Computed values

crystal, space group, theory, remark, result
Ag3Se2TaTe2, "Cmm2, orthorhombic", PET-OMAD-S (machine-learned potential), without LO-TO splitting, highest-frequency Γ mode without LO–TO splitting 251 1/cm
ordered In0.2Ga0.4Al0.4P, "I-4m2, tetragonal", revTPSS, -, computed smallest direct gap 1.344 eV